DFT results

According to PBE0-D3(BJ)//ωB97X-D3(BJ), the gas-phase dissociative electron attachment e⁻ + HfCpMe3 → HfMe3 + Cp⁻ (remark: not checked against measurements) has a thermochemical reaction threshold ΔE(0 K) of 2.84 eV.
According to HSE06 on r2SCAN geometries, an In atom (bonded to 4 O and 2 H; to 5 O without the defect; 1.81 Å from the defect) at an O vacancy holding two H (charge 0; as two H on metals; the missing O was bonded to 3 In and 1 Zn; nearest metals In at 1.8 Å, Zn at 2.0 Å, In at 2.2 Å, In at 2.6 Å and Ga at 3.5 Å) in amorphous InGaZnO4 (remark: such values missed their lab check, which had only other elements; a learned potential made the glass; includes a lasting rearrangement of the glass) has an indium-115 quadrupolar coupling C_Q of 245 MHz.
At the r2SCAN+rVV10 level, the etch step (*O)SiF3 + HF(g) → *OH + SiF4(g) (HF breaking the last Si-O back bond, with a neighbouring group of the surface as the proton's relay; once the site has reacted with 2 HF) on α-cristobalite SiO2(101) with 4.9 Q3 silanols per nm² (1.63 nm^2 surface supercell) shows a length of the new O-H bond in the product (shorter of two) of 0.96 Å and a length of the new O-H bond in the product (longer of two) of 0.98 Å.
According to transition-state theory on r2SCAN+rVV10, bis(ethylcyclopentadienyl)ruthenium adsorbed on a full inhibitor layer of bis(dimethylamino)dimethylsilane (bound by SiMe2(NMe2)2 + H* → SiC4H12N* + C2H7N; 1.8 per nm²), less one molecule per cell, on a-Al2O3 slab with 7.2 surface OH per nm² (10 Pa gas pressure, 1.11 nm² cell) (remark: not checked against measurements; one patch of a glass that a learned potential made; the slab has a lower form; with estimated vibrations) has a base-10 logarithm of the equilibrium fractional coverage of the intact adsorbate at 250 °C, without reactions of -3.9.